[ωB97X-D3(BJ)] the product complex of the gas-phase protolysis Cu(iPr-amd) + H2O2 → Cu(OOH) + HiPr-amd, singlet; HiPr-amd: N,N'-diisopropylacetamidine, iPr-amd: N,N'-diisopropylacetamidinate: Cu-N distance (bond that the reaction breaks) = 1.91 Å, Cu-N Mayer bond order (bond that the reaction breaks) = 0.60, H-O distance (bond that the reaction breaks) = 5.61 Å, H-O Mayer bond order (bond that the reaction breaks) = 0.00, Cu-O distance (bond that the reaction forms) = 1.84 Å, Cu-O Mayer bond order (bond that the reaction forms) = 0.84
[ωB97X-D3(BJ)] gaseous Cu(nacnac)(CNMe)⁻, doublet, anion of: (N,N'-dimethyl-2,4-pentanediiminato)(methyl isocyanide)copper (remark: the ion is at best metastable): Cu-N distance (center to ligand) = 2.019 Å, Cu-C distance (center to ligand) = 1.862 Å, smallest C-Cu-N angle = 132 degrees, largest C-Cu-N angle = 133 degrees, N-Cu-N angle = 95 degrees
[ωB97X-D3(BJ)] product complex of the gas-phase protolysis Cu(dmap)2 + HI → Cu(dmap)I + Hdmap, doublet; Hdmap: 1-dimethylamino-2-propanol, dmap: 1-dimethylamino-2-propoxide: Cu-N distance (bond that the reaction breaks) = 2.10 Å, Cu-N Mayer bond order (bond that the reaction breaks) = 0.49, H-I distance (bond that the reaction breaks) = 2.65 Å, H-I Mayer bond order (bond that the reaction breaks) = 0.09, Cu-I distance (bond that the reaction forms) = 2.61 Å, Cu-I Mayer bond order (bond that the reaction forms) = 0.77